Computed values

We ran DFT-r2SCAN on the carbon–carbon complex (C_{O}–C_{O}) in ferroelectric orthorhombic hafnium(IV) oxide (charge -2, at a 3-fold site of O and a 4-fold site of O, C1 symmetry, local vibrational mode: the 2nd highest of 2, an asymmetric Hf-C-Hf stretch) (remark: may lie within the host's longitudinal optical band) and found that its share of the mode's kinetic energy (on the other of the defect's two C) is 0.80. When the beryllium–beryllium complex (Beᵢ–Be_{Ga}) in GaN (gallium mononitride) (charge +1, Cs symmetry, local vibrational mode: the 10th highest of 10, shared by the defect's Be and Be, in a phonon gap) is calculated with DFT-r2SCAN, the share of the mode's kinetic energy (on the defect's Be with the longer distance to its nearest N) is 0.34, the share of the mode's kinetic energy (on the defect's Be with the shorter distance to its nearest N) is 0.29, the share of the mode's kinetic energy (on a Ga 2.41 Å from the defect's Be, the higher in share of 2 such) is 0.05, the share of the mode's kinetic energy (on an N 1.77 Å from the defect's Be, the higher in share of 2 such) is 0.04, the share of the mode's kinetic energy (on a Ga 2.41 Å from the defect's Be, the lower in share of 2 such) is 0.04 and the share of the mode's kinetic energy (on an N 1.77 Å from the defect's Be, the lower in share of 2 such) is 0.04. We ran DFT-r2SCAN on the vacancy–boron complex (V_{Al}–B_{Al}) in AlN (aluminium nitride) (charge -3, C1 symmetry, local vibrational mode: the only one, mainly a stretch of N-B) (remark: the structure may be metastable in r2SCAN) and found that its share of the mode's kinetic energy (on an N 1.50 Å from the defect's B) is 0.42, its share of the mode's kinetic energy (on the defect's B) is 0.40 and its angle of the motion from the c axis (for the defect's B) is 66 degrees.